{"formula": "an isolated pair of neutral Y and Pb atoms", "case": "lowest electronic state found, relative to the separate atoms", "xc": "scalar-relativistic MP2", "remark": "not checked against measurements", "potential energy of interaction with the atoms 1 Å apart [eV]": 288.1}
{"formula": "the gas-phase reaction SbH2(NHtBu) → SbH2(NH2) + Me2C=CH2", "xc": "transition-state theory on PBE0-D3(BJ)", "remark": "not checked against measurements", "log10 k_uni (s⁻¹) in the high-pressure limit at 200 °C": -15.3, "log10 k_uni (s⁻¹) in the high-pressure limit at 300 °C": -10.3, "log10 k_uni (s⁻¹) in the high-pressure limit at 400 °C": -6.7}
{"formula": "non-crystalline SiCN hydrogenated to 39 at.% H (cell formula Si36N22C28H54)", "case": "reaction Si-N + H2 → Si-H + H-N of one molecule with one Si-N bond, at one 1.75 Å bond picked for a low transition state, with the attacked Si bonded to 2 N and 2 C, and the leaving N to 1 H and 2 Si at angles of 108° and 115° to the bond, before the molecule comes", "xc": "r²SCAN+rVV10", "remark": "the glass is a bond-switching model", "net Bader charge of the silicon atom under attack [e]": 2.88, "Bader charge on the leaving N atom [e]": -1.98}
{"formula": "4H-silicon carbide", "case": "C_i center, spin-polarized, total moment 0 μB at charge state +2 and 1 μB at charge state +1", "xc": "r²SCAN", "remark": "such values missed their lab check", "0 K emission peak width (FWHM) for capture of a CBM electron by the +2 charge state [eV]": 0.39}
{"formula": "(0001) surface of β-Si3N4 terminated by NH2 (6.0 nm⁻²) and NH (6.0 nm⁻²)", "case": "etch step (*N)2SiF2 + HF(g) + iPrOH(g) → (*N)SiF3 + *NH + CH3(CH(CH3)(OH))(g) (HF breaking the Si-N back bond, with iPrOH as the proton's relay; once the site has reacted with 1 HF; the site also has a dative bond to *NH2), in-plane cell area of 1.50 nm²", "xc": "HSE06-D3(BJ)//r²SCAN+rVV10", "remark": "not checked against measurements", "ΔE (separated reactants → separated products) [eV]": -0.52, "ΔE (separated reactants → adsorbed products) [eV]": -1.05}
{"formula": "amorphous In-Ga-Zn oxide (In:Ga:Zn = 1:3:6)", "case": "Zn atom (bonded to 4 O and 1 H; to 5 O without the defect; 2.07 Å from the defect) at an O vacancy holding one H (charge +1; as H on metal; the missing O was bonded to 1 Ga and 3 Zn; nearest metals Ga at 1.7 Å, Zn at 2.1 Å, Zn at 2.4 Å, Zn at 2.8 Å and Zn at 3.3 Å)", "xc": "r²SCAN", "remark": "such values missed their lab check; a learned potential made the glass", "⁶⁷Zn quadrupolar coupling constant C_Q [MHz]": 28.4, "electric-field-gradient (EFG) asymmetry η": 0.63}
{"formula": "BuSH adsorbed on Si(100)-(2×1), with one OH and one H on each dimer, and every OH on the same side of the row", "case": "intact molecule, surface coverage 0.85 nm^-2", "xc": "r²SCAN+rVV10", "shortest donor-H-to-acceptor distance in S-H···O hydrogen bonds from the adsorbate [Å]": 2.10, "largest Δr(S–C) upon adsorption [Å]": 0.010}
{"formula": "gaseous MoO2Cl(OH)", "case": "name: chloro(hydroxo)dioxomolybdenum", "xc": "PBE0-D3(BJ)//ωB97X-D3(BJ)", "remark": "not checked against measurements", "first vertical ionization energy [eV]": 11.55, "IP_ad [eV]": 11.11, "vertical electron affinity EA_v [eV]": 1.09, "AEA [eV]": 2.07, "vertical electron detachment energy of the anion [eV]": 2.94}
{"formula": "clean copper (111) surface", "case": "reaction CH3S* → CH3* + S* at a full inhibitor layer of methanethiol (bound by MeSH → CH3S* + ½ H2; 6.1 per nm²), supercell area of 1.48 nm²", "xc": "transition-state theory on optB88-vdW//r²SCAN+rVV10", "remark": "r2SCAN+rVV10 missed its lab check on layers' densities and losses; other bonds change too; the product can fall back, so it assumes a further step that takes 1 s; the products may lie far above their lowest places", "common logarithm of the net per-site reaction rate in s⁻¹ at 150 °C, competition from other reactions ignored": -7.5, "common logarithm of the net per-site reaction rate in s⁻¹ at 250 °C, competition from other reactions ignored": -6.1, "common logarithm of the net per-site reaction rate in s⁻¹ at 350 °C, competition from other reactions ignored": -5.1, "common logarithm of the net per-site reaction rate in s⁻¹ at 450 °C, competition from other reactions ignored": -4.4}
{"formula": "wurtzite ZnO", "sg": "P63mc", "case": "Ce on Zn's site", "xc": "r²SCAN", "Bader charge on Ce for defect charge state q = +2 [e]": 2.30, "Bader charge on Ce for defect charge state q = +1 [e]": 2.08}
{"formula": "columnar-ordered B-substituted wurtzite AlN (B on 16.7% of cation sites, filled columns parallel to the c axis)", "case": "zero stress, Al40B8N48 supercell, homogeneous polarization switching via the layered hexagonal phase", "xc": "LDA", "remark": "the same calculation in r2SCAN+rVV10 missed its lab check; real films switch at far lower fields", "intrinsic Ec from the steepest slope of the path (forward) [MV/cm]": 36.9, "intrinsic Ec from the steepest slope of the path (backward) [MV/cm]": 36.9}
{"formula": "barium palladium phosphide (Ba2PdP3)", "sg": "P2_1/c", "case": "r²SCAN geometry, a < b < c setting", "xc": "LAK + Boltzmann transport with a constant mean free path", "remark": "the same calculation in r2SCAN missed its lab check; without dispersion, so weakly bound layers or chains may lie too far apart; so anisotropic that a polycrystal's value can lie far from the mean", "single-band carrier concentration at 295 K from the absolute value of the mean RH [×10²² cm⁻³]": 3.87, "295 K Hall mobility per nm of MFP [cm²/Vs]": 0.344}